When the (210) surface of Fe3Co (P4/mmm) is calculated with DFT (r2SCAN), the surface energy γ is 2.77 J/m2. We ran r2SCAN+rVV10 on ordered Hg0.5Cd0.5S(001) surface (P-4m2) and found that its surface energy γ is 0.32 J/m2. When AlInHgS4(100) surface (I-4) is calculated with r2SCAN+rVV10, the surface energy γ is 0.59 J/m2. We ran DFT (r2SCAN) on the (111) surface of ThNb2O7 (Cmcm) and found that its surface energy γ is 0.84 J/m2. When Sb3Se4(101) surface (C2/m) is calculated with r2SCAN+D4 (remark: perhaps lowered by a distortion), the surface energy γ is 0.08 J/m2. When RuInBa2O6(01-11) surface (P-3m1) is calculated with DFT (r2SCAN), the surface energy γ is 1.05 J/m2. We ran DFT (r2SCAN) on the (111) surface of RbB6 (rubidium hexaboride) (Pm-3m) and found that its surface energy γ is 1.30 J/m2. We ran r2SCAN+rVV10 on the (001) surface of Ti3NiZn2 (P4mm) (no spin) and found that its surface energy γ is 2.05 J/m2. When the (01-11) surface of Fe2Ga3 (P-3m1) is calculated with DFT (r2SCAN), the surface energy γ is 1.38 J/m2. We ran r2SCAN+rVV10 on TaCsN2(100) surface (I-42d) and found that its surface energy γ is 1.75 J/m2. We ran DFT (r2SCAN) on Ag3SiTe4(110) surface (I-42m) and found that its surface energy γ is 0.31 J/m2. When SnBeK2Te4(211) surface (I-42m) is calculated with r2SCAN+rVV10, the surface energy γ is 0.39 J/m2. We ran DFT (r2SCAN) on the (100) surface of PbPtTe (P213) and found that its surface energy γ is 0.59 J/m2. We ran DFT (r2SCAN) on ordered Sn0.5Ge0.5S2(110) surface (I-4) and found that its surface energy γ is 0.40 J/m2. When the (331) surface of Ta2NbRe (Fm-3m) is calculated with DFT (r2SCAN), the surface energy γ is 3.04 J/m2. We ran DFT (r2SCAN) on the (100) surface of HgAl2O4 (Fd-3m) (remark: may be polar) and found that its surface energy γ is 1.31 J/m2.